Simulation summary

tetragonal In$_{4}$AlSb$_{5}$ in I$\bar{4}$, no. 82 was studied in DFT (LDA), where its cell volume per atom equals 32.6 Å³/atom.
Within HSEsol, orthorhombic GaAl$_{2}$N$_{3}$ in Imm2, no. 44 is found to have a cell volume per atom of 10.6 Å³/atom.
Within r2SCAN+SOC, W5Nb3 in P-4m2 is found to have a cell volume per atom of 17.0 Å³/atom.
Within DFT (LDA), orthorhombic PbSn$_{3}$Se$_{4}$ in Cmmm, no. 65 is found to have a cell volume per atom of 25.9 Å³/atom.